DFT results

We ran r2SCAN meta-GGA on SnGeS4 in Pc and found that its density is 3.376 g/cm³, its mean distance to the nearest neighbour is 2.252 Å, its lattice constant a is 6.147 Å, its lattice constant b is 6.267 Å, its lattice constant c is 10.19 Å and its β of the conventional cell is 126.8 °.

We ran r2SCAN meta-GGA on Fe$_2$AlSi$_2$ in P$\bar{3}$m1 and found that its density is 5.294 g/cm³, its mean distance to the nearest neighbour is 2.284 Å, its lattice constant a is 3.920 Å, its lattice constant c is 4.592 Å and its mean distance from the Fe site to its 8 nearest neighbours is 2.377 Å.

We ran r2SCAN meta-GGA on LiBiTi$_2$O$_6$ in P4mm and found that its density is 5.336 g/cm³, its mean distance to the nearest neighbour is 1.902 Å, its lattice constant a is 5.298 Å and its mean distance from the Li site to its 8 nearest neighbours is 2.505 Å.

When CoSe in P63/mmc is calculated with GGA-PBEsol, the density is 8.223 g/cm³, the mean distance to the nearest neighbour is 2.414 Å, the lattice constant a is 3.551 Å, the lattice constant c is 5.099 Å and the mean distance from the Co site to its 6 nearest neighbours is 2.414 Å. In the lab, it shows a density of 7.65 g/cm³ (hexagonal, 298 K) and a = 3.62 Å (hP4).

We ran r2SCAN+rVV10 on AsScSeTe2 in R-3m and found that its density is 5.522 g/cm³, its mean distance to the nearest neighbour is 2.808 Å, its lattice constant a is 3.988 Å, its lattice constant c is 59.47 Å and its mean distance from the As site to its 6 nearest neighbours is 2.840 Å.

We ran r2SCAN meta-GGA on AgCu$_3$ in Pmmm and found that its density is 9.561 g/cm³, its mean distance to the nearest neighbour is 2.537 Å, its lattice constant a is 2.720 Å, its lattice constant b is 3.468 Å, its lattice constant c is 5.495 Å and its mean distance from the Ag site to its 12 nearest neighbours is 2.693 Å.

We ran HSE06 hybrid DFT on ordered AgGaTe$_{0.5}$S$_{1.5}$ in C2 and found that its density is 5.045 g/cm³, its mean distance to the nearest neighbour is 2.404 Å, its lattice constant a is 12.18 Å, its lattice constant b is 5.835 Å, its lattice constant c is 6.048 Å and its β of the conventional cell is 117.6 °.

When NiPd in R$\bar{3}$m is calculated with r2SCAN meta-GGA, the density is 10.56 g/cm³, the mean distance to the nearest neighbour is 2.508 Å, the lattice constant a is 2.667 Å, the lattice constant c is 25.27 Å and the mean distance from the Pd site to its 12 nearest neighbours is 2.691 Å.